Computed values

With DFT (r2SCAN), we obtain for tantalum dissolved at low concentration in Hf₂NSn MAX phase a Ta solution energy E_sol of 0.08 eV, an enthalpy of dissolution per Ta atom at saturation of 0.19 eV and a relaxation volume of the Ta solute of -1.2 Å3.

Calculations on CuBe8Al7Si8N24 (P1) with DFT (r2SCAN) yield an E_form of -1.31 eV per atom.

Calculations on Ba₆O₁₈PtTi₅ (P3m1, no. 156) (ion: O, by: vacancy, directions: 1) with a learned potential (on structures that it relaxed and DFT didn't) yield a ML-potential V_O hopping barrier E_mig for the easiest percolating pathway of 1.52 eV.

With the study of adsorption in HSE06+D4 (starting from r2SCAN's structures), we obtain for the (011̄2) surface plane of In₂O₉Sc₄ (P3̄c1, no. 165) a ΔE_F* (HSE06+D4) of 1.08 eV.

With DFT (r2SCAN), we obtain for the Na interstitial in hexagonal GdInO₃ a relaxation volume of one Na interstitial of 11.8 Å3 and a net cell magnetic moment change ΔM for one added Na atom of 0.03 Bohr magnetons.

With DFT (PBEsol), we obtain for Hf4InN (P2/m) a bulk modulus K of 138 GPa.

With hybrid DFT (HSE06), we obtain for Ba₃O₅Zr (I4/mcm, no. 140) a theoretical E_gap of 4.06 eV.

Calculations on Ba₇Ir₆O₁₉ (C2/m, no. 12) with DFT (r2SCAN) yield a modulus of rigidity of 48 GPa and a Young's modulus (Y) of 125 GPa.

With r2SCAN+rVV10, we obtain for perovskite InLaO₃ an elongation of the equilibrium crystal shape of 1.03, a degree of flatness of the equilibrium particle shape of 1.01, a weighted surface energy of the Wulff shape of 1.404 J/m2, an energy of formation for a particle 5 nanometres in size of -2.706 eV per atom and a Wadell sphericity of the Wulff polyhedron of 0.93.

Calculations on MgGa2O4 (P21/c) with DFT (r2SCAN) yield an E_form of -2.27 eV per atom.

Calculations on epsilon-Ti2N (P42/mnm) with DFT (r2SCAN) yield a surface energy of the most stable facet and termination of 2.44 J/m2.

Calculations on BiGaO3 (Pcca) with DFT (r2SCAN) yield a modulus of rigidity of 44 GPa and a Young's modulus (Y) of 114 GPa.